DFT results

formula	symmetry	system	functional	remark	result
pyrochlore yttrium pyrogermanate	Fd-3m	-	GGA-PBE	-	hole effective mass m<sub>h</sub>* harmonically averaged over directions 1.649 m_0
VAu<sub>4</sub>O<sub>4</sub>	I-4	at the lattice parameters of Ag<sub>4</sub>VO<sub>4</sub>	DFT-LDA	-	N(E) within ~0.2 eV of E<sub>F</sub> 0.376 states/eV per atom
Pt<sub>3</sub>TiSi<sub>3</sub>Ge	Pm	-	revTPSS	-	N(E) within ~0.2 eV of E<sub>F</sub> 0.542 states/eV per atom
Ag<sub>2</sub>I<sub>3</sub>	R-3c	-	GGA-PBE	-	volume 32.9 A^3/atom
ZnSnN<sub>2</sub> (zinc tin nitride)	R-3m	at the lattice parameters of ZnGeN<sub>2</sub>	HSE06@PBE	-	calculated minimum vertical band gap 2.874 eV
CeMg2Si2-type Pd<sub>2</sub>BaAs<sub>2</sub>	-	-	r²SCAN	without LO-TO splitting	highest optical phonon frequency at Γ 217 1/cm
Y<sub>2</sub>S<sub>2</sub>Se	P-3m1	-	PBE+D3(BJ)	-	hole effective mass m<sub>h</sub>* harmonically averaged over directions 1.341 m_0
Bi<sub>2</sub>YGd	R-3m	-	GGA-PBEsol	doubtful: the average over energy may be far from the value at the Fermi level itself, and can even change the other way	N(E) within ~0.2 eV of E<sub>F</sub> 0.240 states/eV per atom; ⟨v<sub>F</sub>⟩ 3.616 10⁵ m/s; spin polarization ratio near the Fermi energy -30.01 %